First-principles data

[r2SCAN meta-GGA] Ta29AsN50 (No. 38): volume = 12.7 Å³/atom
[r2SCAN meta-GGA] Ti3Sc6C7 (No. 162): formation energy = -0.69 eV/atom
[r2SCAN meta-GGA] Mo3FeS4 (No. 2): formation energy = -0.71 eV/atom
[r2SCAN, against HSE06's band edges] Mg3N2 (No. 206), lithium dopant on a magnesium site (Li_Mg): defect's deepest level, from the nearer band edge = 0.85 eV, defect's acceptor level, above the valence-band top = 0.85 eV, defect's classical barrier to capture = 1.23 eV, peak energy of the acceptor's emission = 1.47 eV
[DFT (PBEsol)] Ba4As3 (No. 220): volume = 33.7 Å³/atom
[HSE06 hybrid DFT] Sc2Cs3H9 (No. 167): calculated band gap = 3.86 eV
[HSE06 hybrid DFT] YCl3 (P63/mmc): calculated band gap = 4.71 eV
[r2SCAN meta-GGA] Zn2Au3Y (No. 194): bulk modulus = 111 GPa
[r2SCAN+rVV10] Hg11GdPSe4S7 (No. 7) (remark: the magnetic order is undecided): net magnetic moment = 0.00 μB/atom
[r2SCAN meta-GGA] MoTa8N9 (No. 160), hydrogen at an interstitial site (H_i): binding energy of one added H atom = -1.41 eV, volume that one added H atom takes up = 2.8 Å³, change of the cell's net moment with one H atom added = 0.00 μB
[r2SCAN+rVV10] Ba2ZnTeO6 (Fm-3m): net magnetic moment = 0.00 μB/atom
[r2SCAN+rVV10] In2BaTe4 (No. 66): hole mass in the heaviest direction = 1.99 mₑ, holes' distance to the next band at their edge = 0.10 eV, holes' least distance to the next band, among the states near their edge = 0.02 eV, distance from the holes' edge to the other spin's = 0.00 eV
[r2SCAN+rVV10] (021)-oriented V3KTe3 surface (No. 2): surface energy = 0.33 J/m2
[r2SCAN+rVV10] MgAl2S4 (R-3m): density = 2.39 g/cm³, energy above competing phases = 38 meV/atom, cohesive energy = 4.46 eV/atom
[r2SCAN+rVV10] CuSn2As3 (Cc), (001) surface: surface energy = 0.79 J/m2
[the study of doping limits (r2SCAN, against HSE06's band edges)] Mg2Li2SiTeS4 (No. 44): p-type doping limit above the valence-band top = 1.26 eV, n-type doping limit below the conduction-band bottom = 0.21 eV, lower doping limit = 0.21 eV
[r2SCAN+rVV10] GaAl3Sb3As (Pmn21), (120) surface: surface energy = 0.71 J/m2
[r2SCAN meta-GGA] V3Al2Ag3O12 (No. 230): volume = 11.5 Å³/atom
[r2SCAN+rVV10] GaInCu2Te2Se2 (No. 5), neutral copper vacancy (V_Cu): change of the net moment by a vacancy = 0.00 μB
[r2SCAN meta-GGA] ScAlHf2N2 (P63/mmc): density = 8.88 g/cm³, energy above competing phases = 68 meV/atom, cohesive energy = 6.49 eV/atom, states at Fermi level = 0.41 per eV per atom
[optB88-vdW] Bi16Se3 (R-3m): net magnetic moment = 0.00 μB/atom
[HSE06 hybrid DFT] TlIn2Ga2O10As (No. 2): calculated least direct gap = 2.86 eV, calculated band gap with spin-orbit coupling = 2.86 eV
[r2SCAN meta-GGA] Nb3MnO6 (No. 12): largest atomic moment = 4.26 μB, magnetisation = 0.00 T, lead of parallel spins over the best other order = -18 meV per magnetic atom
[r2SCAN+rVV10] Al4BiSb3 (I-42m): density = 4.75 g/cm³, energy above competing phases = 9 meV/atom, cohesive energy = 3.40 eV/atom
[G0W0@r2SCAN (with r2SCAN's spin-orbit coupling added)] MgCa4Te2Se3 (No. 44): calculated least direct gap by G0W0 with spin-orbit coupling = 3.18 eV, calculated excess of the least direct gap over the band gap by G0W0 with spin-orbit coupling = 0.12 eV
[r2SCAN meta-GGA] Li2Zr6Ta3C6O6 (C2/m), (001) surface: surface energy = 0.45 J/m2
[a search for surface states (r2SCAN+rVV10)] AgMgBeAlTe4 (Pc): calculated part of the gap that surface states fill = 0.04 eV, calculated reach of empty surface states into the gap = 0.04 eV
[r2SCAN meta-GGA] Nb3PrO9 (No. 33): bulk modulus = 175 GPa
[r2SCAN meta-GGA] SnPd2Ca2 (No. 127), ISPIN = 1: formation energy = -0.73 eV/atom
[HSE06 hybrid DFT] Sc7RhO12 (C2/c): net magnetic moment = 0.00 μB/atom
[r2SCAN+rVV10] Nb3SeS3 (No. 11), helium at an interstitial site (He_i): binding energy of one added He atom = 0.01 eV, volume that one added He atom takes up = 1.2 Å³, change of the cell's net moment with one He atom added = 0.00 μB
[r2SCAN+rVV10] Cs2PdTl2 (I4/mmm), (112) surface (remark: perhaps lowered by a distortion): surface energy = 0.31 J/m2